Simulation summary

crystal & symmetry & theory & effective mass of electrons [m₀] \\
\hline
RbKS & P42/mmc & MS-B86bl & 0.39 \\